DFT results

Cs$_{3}$Mo$_{3}$(PO$_{4}$)(SO$_{4}$)$_{5}$ [P1] / r²SCAN+U / mass per unit volume: 3.65 g cm⁻³ / energy above the lowest-energy combination of other phases: 15 meV per atom
ordered CuSe$_{0.5}$S$_{0.5}$ [I$\bar{4}$2d] / GGA-PBEsol / mass per unit volume: 5.44 g cm⁻³ / energy above the lowest-energy combination of other phases: 27 meV per atom / Fermi-level density of states: 0.79 per eV per atom
Ta$_{2}$Nb$_{4}$SbS$_{7}$ [Pm] / r²SCAN / mass per unit volume: 6.18 g cm⁻³ / atomisation energy per atom: 5.69 eV/atom / Fermi-level density of states: 0.35 per eV per atom
YPd$_{4}$AgHg [I$\bar{4}$m2] / r²SCAN / mass per unit volume: 10.82 g cm⁻³ / energy above the lowest-energy combination of other phases: 117 meV per atom / atomisation energy per atom: 3.86 eV/atom / Fermi-level density of states: 0.39 per eV per atom
NaBaLaWO$_{6}$ [P2$_{1}$] / r²SCAN+U / mass per unit volume: 6.80 g cm⁻³ / energy above the lowest-energy combination of other phases: -16 meV per atom
Cu$_{2}$Au$_{2}$O$_{3}$ [I4$_{1}$/amd] / r²SCAN / mass per unit volume: 10.14 g cm⁻³ / energy above the lowest-energy combination of other phases: 57 meV per atom / atomisation energy per atom: 3.75 eV/atom
Pt$_{2}$Ga$_{3}$ [P$\bar{3}$m1] / r²SCAN / mass per unit volume: 12.12 g cm⁻³ / energy above the lowest-energy combination of other phases: 62 meV per atom / atomisation energy per atom: 4.58 eV/atom / Fermi-level density of states: 0.29 per eV per atom
Hf8Ti25Si15 [I422] / r²SCAN / mass per unit volume: 6.43 g cm⁻³ / energy above the lowest-energy combination of other phases: 86 meV per atom / atomisation energy per atom: 5.58 eV/atom / Fermi-level density of states: 0.54 per eV per atom
CsLuSc$_{2}$Zr$_{2}$N$_{6}$ [P$\bar{3}$m1] / r²SCAN / mass per unit volume: 4.99 g cm⁻³ / energy above the lowest-energy combination of other phases: 25 meV per atom / atomisation energy per atom: 6.20 eV/atom / Fermi-level density of states: 0.11 per eV per atom
CsRbS [F$\bar{4}$3m] / vdW-DF-cx / mass per unit volume: 3.39 g cm⁻³ / energy above the lowest-energy combination of other phases: 39 meV per atom
half-Heusler HfPtPb [F-43m] / r²SCAN / mass per unit volume: 14.54 g cm⁻³ / energy above the lowest-energy combination of other phases: 32 meV per atom / atomisation energy per atom: 5.76 eV/atom
GeSb$_{2}$Br$_{2}$ [P$\bar{3}$m1] / r²SCAN+rVV10 / mass per unit volume: 4.90 g cm⁻³ / energy above the lowest-energy combination of other phases: 69 meV per atom / atomisation energy per atom: 2.82 eV/atom